Formula  Space group  System  Theory  Remark  Isotropic ¹¹B hyperfine coupling constant [MHz]  Dipolar hyperfine coupling T of ¹¹B (A∥ = a_iso + 2T) [MHz]
hexagonal BN  -  defect pair of boron on the nitrogen site and hydrogen at an interstitial site, at the measured lattice, charge 0, spin 1/2, about Cs symmetry, nucleus: B with 3 N at 1.44 to 1.45 Å, 3.96 Å from the atom with the most spin, mean of 2 alike  HSE06  in a test radical the isotropic part was over 25% off the all-electron value  8.75  1.38
4H-SiC  P63mc, No. 186  defect pair of substitutional boron on the carbon site and substitutional beryllium on the silicon site, 4H polytype, charge -2, spin 1/2, on the hexagonal site of Si and the quasi-cubic site of C, about Cs symmetry, nucleus: B with 3 Si at 1.91 Å and 1 Be at 2.12 Å, part of the defect and with the most spin  r²SCAN on HSE06 geometries  in a test radical the isotropic part was over 25% off the all-electron value  98.5  31.9